{"formula": "niobium vanadium carbide (Nb4V2C3)", "sg": "C2/m", "case": "(110) face, film thickness 12.0 Å", "xc": "r²SCAN", "density of states N(E) averaged over approximately EF ± 0.2 eV [states/eV per atom]": 0.579}
{"formula": "zinc-blende manganese mononitride", "sg": "F-43m", "xc": "PBEsol", "density of states N(E) averaged over approximately EF ± 0.4 eV [states/eV per atom]": 0.929}
{"formula": "niobia", "case": "V_{Nb}⁰ (5-fold site) in a sheet, supercell of 28 atoms", "xc": "PBEsol", "computed widest band gap in the vicinity of the Fermi level [eV]": 1.658, "computed energy separation between the highest filled and lowest empty states [eV]": 0.021}
{"formula": "Ge1 N2 O1 Si1", "sg": "Cm", "case": "V_{O}⁰ (next to 2 Ge), supercell of 30 atoms", "xc": "PBE+D3(BJ)", "computed widest band gap in the vicinity of the Fermi level [eV]": 2.856, "computed energy separation between the highest filled and lowest empty states [eV]": 2.856}
{"formula": "NaTh3 intermetallic", "sg": "Pm-3m", "case": "Y_{Na}, 1 in every 8 substituted", "xc": "r²SCAN", "density of states N(E) averaged over approximately EF ± 0.4 eV [states/eV per atom]": 1.398}
{"formula": "As1 B1 Ga1 Sb1", "sg": "R3m", "xc": "PBE", "computed minimum direct energy gap [eV]": 0.991}
{"formula": "HgPb2Sn intermetallic", "sg": "Cm", "xc": "PBEsol", "shortest nearest-neighbor distance [Å]": 3.113}
{"formula": "Br6 Rb2 Se1", "sg": "I4/mmm", "xc": "PET-OMat-S (machine-learned potential)", "volume [A^3/atom]": 35.9}
{"formula": "3R-molybdenum(IV) selenide", "sg": "R3m", "xc": "optB88-vdW", "volume [A^3/atom]": 21.4}
{"formula": "YPtCd", "case": "(110) film, about 8 Å thick, with Hg for the outermost Cd", "xc": "optB88-vdW", "E_vac − EF [eV]": 3.43}
{"formula": "yttrium monoaluminate", "sg": "Imma", "case": "Al_{Y}⁰, 40-atom supercell, referenced to the pure elements", "xc": "TPSS", "remark": "doubtful: it includes the strain energy of another functional's geometry", "formation energy E_f [eV]": 3.66}
{"formula": "La2 N1 P1", "sg": "R-3m", "case": "C_{N}, +1% (0001) biaxial strain ({111} of the parent cubic lattice), 1 out of 7 replaced", "xc": "PBE", "lattice parameter a [Å]": 4.025, "c lattice constant [Å]": 19.88, "mean dopant–neighbour distance over the 6 closest atoms [Å]": 2.785, "ΔV/V (per-atom volumes) [%]": 0.510}
{"formula": "marcasite-type iron diphosphide(010)", "case": "film thickness 11.2 Å", "xc": "LAK", "remark": "doubtful: it includes the strain energy of another functional's geometry", "γ_surf [J/m^2]": 1.51}
{"formula": "In3 S1 Se2", "sg": "Cm", "case": "sheet, layer count 1", "xc": "PBE+D4", "electron affinity [eV]": 4.36}
{"formula": "carbon(10-11)", "sg": "R-3", "case": "7.1 Å thick hydrogen-passivated film", "xc": "HSE06@PBE", "electron affinity [eV]": 0.83}
{"formula": "tetragonal scheelite bismuth orthovanadate(001)", "sg": "I41/a", "case": "film thickness 11.6 Å", "xc": "PBE+U", "γ_surf [J/m^2]": 0.44}
{"formula": "Hf1 S2 Se2 Sn1", "case": "sheet", "xc": "PBEsol", "remark": "doubtful", "density of states N(E) averaged over approximately EF ± 0.4 eV [states/eV per atom]": 0.155}
{"formula": "ordered Cd0.5Hg0.5S", "case": "(11-20) film, roughly 8 Å in thickness, a {110} face of the cubic parent, outermost sulfur substituted with tellurium", "xc": "LAK", "electron affinity [eV]": 3.95}
{"formula": "sodium orthothiostannate(001)", "sg": "P-421c", "case": "film thickness 6.9 Å", "xc": "PBE", "remark": "doubtful: it includes the strain energy of another functional's geometry", "γ_surf [J/m^2]": 0.40}
{"formula": "4H-gallium(II) selenide", "case": "sheet, 2 monolayers", "xc": "r²SCAN+D3(BJ)", "directional harmonic mean hole mass ⟨1/mh*⟩⁻¹ [m0]": 2.902}
{"formula": "ordered Si0.5Sn0.5", "sg": "Imm2", "case": "V_{Sn}⁰ (site 1 of 3), 30-atom host supercell, Si-rich regime", "xc": "r²SCAN", "formation energy E_f [eV]": 1.51}
{"formula": "AuInSn", "case": "(110) film, about 9 Å thick, with Ag for the outermost In", "xc": "PBE", "E_vac − EF [eV]": 4.52}
{"formula": "ordered PtSSe0.5Te0.5", "sg": "Pm", "case": "Te_{i}⁰, 24-atom supercell, referenced to the pure elements", "xc": "optB88-vdW", "remark": "doubtful: it includes the strain energy of another functional's geometry", "formation energy E_f [eV]": 3.55}
{"formula": "sinoite (disilicon dinitride oxide)", "case": "V_{Si}⁰, supercell of 30 atoms", "xc": "HSE06@PBE", "computed widest band gap in the vicinity of the Fermi level [eV]": 4.159, "computed energy separation between the highest filled and lowest empty states [eV]": 1.139, "total magnetic moment per cell [μB]": 4, "maximum local spin moment [μB]": 0.357}
{"formula": "VW2NbS8", "sg": "Pmm2", "case": "neutral S vacancy (site 3 of 4), 24-atom cell", "xc": "PBE+D3(BJ)", "mean outward NN displacement Δr around the defect [Å]": -0.034, "largest displacement of a host atom [Å]": 0.050}
{"formula": "Ge1 Si10 Sn1", "sg": "Pm", "xc": "GFN1-xTB (tight binding)", "B0 [GPa]": 82}
{"formula": "yttrium aluminum gallium nitride (YAl2GaN4)", "sg": "P2/m", "xc": "PBEsol", "volume [A^3/atom]": 10.1}
{"formula": "Ag2 I1 In1 N2(100)", "sg": "I-4m2", "case": "film thickness 8.5 Å", "xc": "PBEsol", "density of states N(E) averaged over approximately EF ± 0.2 eV [states/eV per atom]": 0.452}
{"formula": "palladium nickel silicide (PdNiSi2)", "sg": "P21/m", "xc": "LDA", "volume [A^3/atom]": 12.9}
{"formula": "tantalum niobium germanide (Ta2NbGe6)", "sg": "C222", "case": "(001) face, film thickness 20.5 Å", "xc": "PBE", "E_vac − EF [eV]": 4.37}
{"formula": "MoCrAl intermetallic", "sg": "I4mm", "case": "(110) face, film thickness 8.8 Å", "xc": "PBE", "remark": "doubtful", "γ_surf [J/m^2]": 2.14}
{"formula": "orthorhombic platinum monosilicide(010)", "case": "film thickness 5.5 Å", "xc": "r²SCAN+SOC", "E_vac − EF [eV]": 4.89, "measured": "PtSi (Pnma): work function 5.4 eV (approximate mid-value of reported values)"}